Simulation summary

PBEsol + Boltzmann transport with a constant mean free path gives TiRh3 in Pm-3m (r2SCAN structure) (remark: not checked against measurements) a three-axis-averaged transverse orbital Δρ/ρ(0) at Bℓ = 100 T nm (ℓ the mean free path) of 0.53 %, a three-axis-averaged transverse orbital Δρ/ρ(0) at Bℓ = 1000 T nm (ℓ the mean free path) of 21 %, a longitudinal orbital magnetoresistance Δρ/ρ at Bℓ = 100 T nm, averaged over three axes of 0.21 % and a longitudinal orbital magnetoresistance Δρ/ρ at Bℓ = 1000 T nm, averaged over three axes of 4.7 %. transition-state theory on ωB97M(2)//PBE0-D3(BJ) with Lindemann falloff predicts that the gas-phase reaction Mo((CH3)3CN)2Cl2 → Mo((CH3)3CN)(NH)Cl2 + CH3C(CH2)CH3 (remark: the same calculation in ωB97M-V missed its lab check on main-group rates) has a log10 k(T, p) in s⁻¹ for T = 300 °C, p = 100 Pa, bath gas N2 of -6.9. rev-vdW-DF2//r2SCAN+rVV10 gives the etch step *Ga + *NH2 + HF(g) → *Ga-F + NH3(g) (HF turning NH2 into NH3; once the site has reacted with 2 HF) on bare (10-10)-oriented GaN substrate (0.99 nm² supercell) (remark: not checked against measurements; a better way to the gas may need less) an overall reaction barrier, taken as the greatest climb from any state to a later one on the energy profile including desorption of 2.50 eV. rev-vdW-DF2 predicts that a 4-atom Sn cluster on bare Si(100), with buckled dimers (p(2×2)) (lowest form found, unreacted with the surface) (remark: the same calculation in r2SCAN+rVV10 missed its lab check; a cluster changed between flat and heaped in this method; the flat form isn't level) has an energy cost of dividing into two surface-bound clusters with 2 and 2 atoms of 0.23 eV.